First-principles data

crystal	system	method	remark	lower principal in-plane strain from the bulk's lattice (positive if tensile) [%]	higher principal in-plane strain from the bulk's lattice (positive if tensile) [%]	energy gained by relaxing the in-plane lattice [meV per cation]
free-standing ZrO2 slab (parent phase: polar orthorhombic Pca21, orientation: (111), cation layers: 5)	polar axis c, in-plane lattice relaxed, with areas as cut, with 1 × (OH⁻ added on the positive face and H⁺ added on the negative face) per 46 Å² cell	r2SCAN+rVV10	not checked against measurements	-2.64	-0.25	20.0